First-principles data

Within PET-OMat-S (machine-learned potential), the α-cristobalite SiO$_{2}$ (001) surface [P4$_{1}$2$_{1}$2] (film 7.1 angstroms in thickness) is found to have a surface energy of 1.90 J/m². Measurements on SiO2 (amorphous) find a mean surface energy of 0.259 J/m² (296 K, surface in air, HF solution calorimetry).
the lonsdaleite Si (11$\bar{2}$0) surface (film thickness: 5.7 Å, termination: H) was studied in PW91, where its ionization energy equals 5.33 eV.
the Ni$_{2}$CoSi$_{6}$ (11$\bar{2}$0) surface [P$\bar{3}$m1] (film 3.8 angstroms in thickness) was studied in PBE, where its surface energy equals 1.38 J/m².
V$_{Cl}$ (q = 0) (6-fold site) in MnNa$_{6}$Cl$_{8}$ [Fm$\bar{3}$m] (30-site supercell) was studied in PBEsol (remark: doubtful), where its net spin moment of the cell equals 9 μB.
the TiZrO$_{4}$ (100) surface [Pmn2$_{1}$] (film 5.8 angstroms in thickness) was studied in SevenNet-0 (machine-learned potential), where its surface energy equals 0.30 J/m².
Within RPBE, the TaYO$_{4}$ (010) surface [P2$_{1}$/c] (film 4.9 angstroms in thickness) (remark: doubtful: it includes the strain energy of another functional's geometry) is found to have a surface energy of 0.41 J/m².
Within PBE+D3(BJ), Cd$_{6}$TeS$_{3}$Se$_{2}$ [Cm] is found to have an energy of mixing from Cd3S2Se and Cd3Te2Se in the Cm structure of 9.367 meV/atom.
V$_{Tl}$ (q = 0) in TlCl [Fm$\bar{3}$m] (in the chlorine-rich limit, using a cell of 32 atoms) was studied in LDA (remark: doubtful: it includes the strain energy of another functional's geometry), where its formation energy equals 0.31 eV.